DFT results

In2SnS5 (P1); r²SCAN+rVV10; calculated minimum direct energy gap 1.77 eV; calculated band gap in the presence of spin-orbit coupling 1.78 eV
FeIrCl6 (P-31c); r²SCAN+U+rVV10; calculated minimum direct energy gap 1.25 eV; calculated band gap in the presence of spin-orbit coupling 1.06 eV
orthorhombic Rb2 S2 Se1 Ti1 (Cmcm); DFT-HSE06; calculated minimum direct energy gap 2.03 eV; calculated band gap in the presence of spin-orbit coupling 2.03 eV
monoclinic Na3 Se6 Sn2 U1 (C2/m); DFT-HSE06; calculated minimum direct energy gap 1.22 eV
rhombohedral Ge1 Nb3 O24 P6 (R3); DFT-HSE06; calculated minimum direct energy gap 0.65 eV
tetragonal Al1 Mo1 O6 Sr2 (I4/mmm); DFT-HSE06; calculated minimum direct energy gap 1.31 eV
orthorhombic Ag2 Hg1 S4 Si1 (Pmn21); DFT-HSE06; calculated minimum direct energy gap 1.66 eV; calculated band gap in the presence of spin-orbit coupling 1.65 eV; calculated lowest direct bandgap including spin-orbit interaction 1.65 eV
orthorhombic F7 K1 Yb2 (Cmmm); DFT-HSE06; calculated minimum direct energy gap 6.59 eV
monoclinic Ag1 Na3 Pu2 Se6 (C2/m); r²SCAN+rVV10; calculated minimum direct energy gap 0.34 eV; calculated band gap in the presence of spin-orbit coupling 0.24 eV
Cs2MgBr4 (P21/m); DFT-HSE06; calculated minimum direct energy gap 5.39 eV; calculated band gap in the presence of spin-orbit coupling 5.31 eV
monoclinic Ag3 As1 Se3 (C2/c); DFT-HSE06; calculated minimum direct energy gap 2.10 eV; calculated band gap in the presence of spin-orbit coupling 1.99 eV
monoclinic C6 N4 O1 (P21/c); DFT-HSE06; calculated minimum direct energy gap 5.80 eV; calculated band gap in the presence of spin-orbit coupling 5.80 eV
Co3Se4O10Cl2 (C2/m); DFT-HSE06; calculated minimum direct energy gap 4.30 eV
tetragonal Cd2 Cl1 Sb1 (I-42d); DFT-HSE06; calculated minimum direct energy gap 1.21 eV; calculated band gap in the presence of spin-orbit coupling 1.00 eV; calculated lowest direct bandgap including spin-orbit interaction 1.14 eV
monoclinic K2 O3 Se2 Ti2 (C2/m); DFT-HSE06; calculated minimum direct energy gap 2.54 eV; calculated band gap in the presence of spin-orbit coupling 2.38 eV
triclinic C11H9ClN4OS2 (P-1); DFT-HSE06; calculated minimum direct energy gap 3.68 eV; calculated band gap in the presence of spin-orbit coupling 3.66 eV